Simulation summary

Crystal, System, Functional, Remark, Result
attack of OH⁻ on Si(OH)3-CH2SiH3 (a cluster representing SiC or SiCO) with Si–C cleavage in water, "1 further explicit water, etchant at 1 mol/L, associative path", ωB97M-V/C-PCM//B3LYP-D4, "this method missed its lab check; the change with temperature is unreliable; with so few waters the separated reactants lie too high, so the etchant seems too reactive", log10 of the per-bond transition state theory rate in s⁻¹ at 80 °C in 1 M etchant 1.2
aqueous oxidation of the Si-B bond of Si(OH)3-BH3⁻ (a cluster model of boron-doped silicon) by peracetic acid, "one-step oxidation pathway at c_etchant = 1 M, model with 3 additional explicit H₂O", LC-ωPBE-D3(BJ)/SMD//B3LYP-D4, this method missed its lab check; the change with temperature is unreliable, log10 of the per-bond transition state theory rate in s⁻¹ at 80 °C in 1 M etchant -7.9
HF/H3O⁺-mediated cleavage of the Zr–N bond in aqueous solution (oxidised zirconium nitride surface modelled as a ZrF3-NHZr(OH)3 cluster), "1 M pre-complexed etchant, +3 explicit H2O, new metal-ligand bond forms first", ωB97M-V/C-PCM//B3LYP-D4, "this method missed its lab check; the change with temperature is unreliable; the metal has fewer neighbors than in many solids, so may react far more easily than its film; the metal may hold too few waters; ωB97M-V's barriers on metals are below measured ones; forms with a further bridge, which can be much lower, were left out", "log10 k (Eyring, per bond, k in s⁻¹, 80 °C, 1 M preassociated etchant) 3.1"
silicon–chlorine bond hydrolysis in SiCl(OH)2-Cl by liquid water, "3 additional explicit water molecules, pure water, associative mechanism", DLPNO-CCSD(T)/CBS//B3LYP-D4 plus ωB97M-V/SMD solvation, this method missed its lab check; the change with temperature is unreliable, "log10 k (Eyring, per bond, k in s⁻¹, 80 °C, pure water) 5.9; log10 k (Eyring, per bond, k in s⁻¹, 160 °C, pure water) 5.7"
Si-C bond-breaking step in wet etching of low-k SiCOH (modeled by the SiF3-CH3 cluster) by aqueous HF2⁻, "with 4 extra explicit water molecules and 1 M etchant, via an associative route", PBE0-D3(BJ)/SMD//B3LYP-D4, this method missed its lab check; the change with temperature is unreliable, log10 of the per-bond transition state theory rate in s⁻¹ at 80 °C in 1 M etchant -5.8
low-k OSG Si-O scission by OH⁻(aq) with N(CH3)4⁺(aq) (cluster model Si(CH3)(OH)2-OSiH3), "extra explicit H2O: 3, etchant: 1 mol/L, preassociated, mechanism: associative", PBE0-D3(BJ)/SMD//B3LYP-D4, this method missed its lab check; the change with temperature is unreliable, "log10 k (Eyring, per bond, k in s⁻¹, 80 °C, 1 M preassociated etchant) 2.8"
Si-Br bond cleavage in Si(SiH3)3-Br (cluster model of halogen-etched Si) by aqueous HF2⁻, "with 3 extra explicit water molecules and 1 M etchant, via an associative route", DLPNO-CCSD(T)/CBS//B3LYP-D4 plus ωB97M-V/SMD solvation, "this method missed its lab check; the change with temperature is unreliable; rough, as its top isn't a saddle", log10 of the per-bond transition state theory rate in s⁻¹ at 80 °C in 1 M etchant 6.4
the aqueous cleavage of the Ge-H bond of GeH(GeH3)2-H (a cluster model of germanium) by F⁻ with NH4⁺, "3 further explicit waters, etchant at 1 mol/L, its parts already together, direct path with no adduct", LC-ωPBE-D3(BJ)/SMD//B3LYP-D4, this method missed its lab check; the change with temperature is unreliable; ωB97M-V's barriers for Ge and SiGe are far above those from measured etch rates, "log10 k (Eyring, per bond, k in s⁻¹, 80 °C, 1 M preassociated etchant) -10.9"
aqueous cleavage of the Si-Si bond of SiH-Si across the dimer of a nine-atom cage cut from Si(100) and capped with H (a cluster model of silicon) by HF, "direct reaction in 1 M etchant without forming an adduct, 3 extra explicit solvent waters", LC-ωPBE-D3(BJ)/SMD//B3LYP-D4, "this method missed its lab check; the change with temperature is unreliable; rough, as its top isn't a saddle", log10 of the per-bond transition state theory rate in s⁻¹ at 80 °C in 1 M etchant -5.7
aqueous cleavage of the Si-O bond of Si(OH)3-OAl(OH)3⁻ (a cluster model of a silicate of Al) by H3PO4, "with 3 extra explicit water molecules and 1 M etchant, via an associative route", PBE0-D3(BJ)/SMD//B3LYP-D4, "this method missed its lab check; the change with temperature is unreliable; the metal has fewer neighbors than in many solids, so may react far more easily than its film; the metal may hold too few waters; forms with a further bridge, which can be much lower, were left out", log10 of the per-bond transition state theory rate in s⁻¹ at 80 °C in 1 M etchant 1.0; log10 of the per-bond transition state theory rate in s⁻¹ at 160 °C in 1 M etchant 2.7
the aqueous cleavage of the Si-H bond of SiH(SiH3)2-H (a cluster model of silicon) by OH⁻, "3 further explicit waters, etchant at 1 mol/L, associative path", DLPNO-CCSD(T)/CBS//B3LYP-D4 plus ωB97M-V/SMD solvation, this method missed its lab check; the change with temperature is unreliable, log10 of the per-bond transition state theory rate in s⁻¹ at 80 °C in 1 M etchant 0.1
attack of HF(aq) that breaks the Si–N bond of Si(NHSiH3)(NH2)2-NHSiH3 (a cluster representing silicon nitride), "with 3 extra explicit water molecules and 1 M etchant, via an associative route", LC-ωPBE-D3(BJ)/SMD//B3LYP-D4, "this method missed its lab check; the change with temperature is unreliable; probably overstates the barrier, as another protonated group would leave first; ωB97M-V's Si-N barriers are far below those from measured etch rates", log10 of the per-bond transition state theory rate in s⁻¹ at 80 °C in 1 M etchant 3.7
scission by aqueous OH⁻ of the Zr–N bond in a Zr(OH)3-NHZr(OH)3 cluster modeling the oxidized surface of zirconium nitride, "with 3 extra water molecules treated explicitly, 1 mol L⁻¹ etchant, via hydrolysis", r2SCAN-D4/SMD//B3LYP-D4, "this method missed its lab check; the change with temperature is unreliable; rough, as its top isn't a saddle; the metal has fewer neighbors than in many solids, so may react far more easily than its film; the metal may hold too few waters; ωB97M-V's barriers on metals are below measured ones; forms with a further bridge, which can be much lower, were left out", log10 of the per-bond transition state theory rate in s⁻¹ at 80 °C in 1 M etchant 6.7
"SiH-NH + HF/H3O⁺ reaction (aq, Si–N cleavage, corner site of the Si4(NH)6 cage model of silicon nitride, other corners bearing H)", "extra explicit H2O: 3, etchant: 1 mol/L, preassociated, mechanism: associative", r2SCAN-D4/SMD//B3LYP-D4, this method missed its lab check; in ωB97M-V/SMD the path only runs downhill; the change with temperature is unreliable; ωB97M-V's Si-N barriers are far below those from measured etch rates, "log10 k (Eyring, per bond, k in s⁻¹, 80 °C, 1 M preassociated etchant) 12.9"
reaction of the silicon oxynitride model cluster Si(OSiH3)2(NH2)-NHSiH3 with H3PO4 in water to break the Si–N bond, "with 3 extra explicit water molecules and 1 M etchant, via an associative route", r2SCAN-D4/SMD//B3LYP-D4, "this method missed its lab check; the change with temperature is unreliable; probably overstates the barrier, as another protonated group would leave first; ωB97M-V's Si-N barriers are far below those from measured etch rates", log10 of the per-bond transition state theory rate in s⁻¹ at 80 °C in 1 M etchant 8.0; log10 of the per-bond transition state theory rate in s⁻¹ at 160 °C in 1 M etchant 6.7
low-k OSG Si-C scission by OH⁻(aq) with N(CH3)4⁺(aq) (cluster model SiF3-CH3), "extra explicit H2O: 3, etchant: 1 mol/L, preassociated, mechanism: associative", ωB97M-V/C-PCM//B3LYP-D4, this method missed its lab check; the change with temperature is unreliable, "log10 k (Eyring, per bond, k in s⁻¹, 80 °C, 1 M preassociated etchant) -9.3"